Calculated properties

- MnSb2F12, isolated sheet: HSE06 hybrid DFT VBM depth below vacuum 10.2 eV
- orthorhombic La2Ti2O7 (Cmc2_1), substitutional nitrogen impurity at the oxygen site (site 2 of 7), with 3.57% nitrogen: GGA-PBEsol net μ_spin per cell 1 Bohr magnetons, largest local spin magnetic moment μ_spin 0.505 Bohr magnetons